Task: estimate the r2SCAN+rVV10 result for the band of the Si-H stretch of SiH bonded to three Si (the 3rd highest in wavenumber of 3 such; one mode per cell) at the reacting site after the step Si-H* + Ir(acac)3 → Si-Ir(acac)2* + Hacac on Si(100)-(2×1), with one H on each dimer atom (1.2 nm² cell) (remark: not checked against measurements; the product may have lower forms).
Answer: infrared intensity (per cell, field normal to the surface) 12 km/mol

Task: estimate the PBEsol result for the band of the antisymmetric deformation of CH3 bonded to Si (6 modes per cell) at the reacting site before the step O-SiMe3* + [AlMe2(OiPr)]2 → O-Al2Me3(OiPr)2* + SiMe4 (earlier: SiMe3(NMe2) binds at O-H and loses NMe2 as HNMe2) on alpha-cristobalite SiO2 (101) surface carrying 4.9 × 10¹⁴ single silanols/cm² (1.6 nm² cell) (remark: not checked against measurements).
Answer: infrared intensity (per cell, field normal to the surface) 11 km/mol

Q: What does PBEsol give for the band of the rock of SiH2 bonded to two O (mixed with the skeletal bend at SiH2 bonded to two O; one mode per cell) at the reacting site after the step O-H* + O-SiH3* → (O)2SiH2* + H2 (earlier: SiH3(NiPr2) binds at O-H and loses NiPr2 as HNiPr2) on a-InGaZnO4 surface at a coverage of 6.9 OH/nm² (1.2 nm² cell) (remark: not checked against measurements; one small patch, and a learned potential made the glass; the product may have lower forms; rough, from few k-points)?
A: The infrared intensity (per cell, summed over both in-plane directions) is 140 km/mol.

Task: estimate the r2SCAN+rVV10 result for the band of the bend of OH bonded to Si (3 modes per cell) at the reacting site before the step O-H* + HfCl4 → O-HfCl3* + HCl on β-Si3N4(0001) surface terminated with 6.0 OH and 6.0 NH per nm² (1.5 nm² cell) (remark: not checked against measurements).
Answer: infrared intensity (per cell, field normal to the surface) 77 km/mol

Q: What does rev-vdW-DF2 give for the band of the Al-O stretch of OH bonded to two Al and Ru (one mode per cell) at the reacting site after the step Ru(chd)(CO)3 → Ru(chd)(CO)2* + CO (chd = 1,3-cyclohexadiene) on hydroxylated α-Al2O3(0001), with 15.3 bridging OH per nm² (1.4 nm² cell) (remark: not checked against measurements; the product may have lower forms; less sure, as it couples to atoms that were held)?
A: The infrared intensity (per cell, field normal to the surface) is 6.4 km/mol.

Q: What does r2SCAN+rVV10 give for the band of the C-C stretch of CH bonded to two C and Pt (mixed with the bend of CH bonded to two C and Pt; C-C stretch of CH2 bonded to C and Ru; the 4th highest in wavenumber of 4 such; one mode per cell) at the reacting site after the step Pt(MeCp)Me3 → C9H15Pt* + H* (Pt(MeCp)Me3 dissociates at a C-H bond of the ring's methyl) on p(2×2)-O on Ru(0001) at a quarter monolayer in hcp hollows (1.0 nm² cell) (remark: not checked against measurements; the product may have lower forms)?
A: The infrared intensity (per cell, field normal to the surface) is 0.0 km/mol.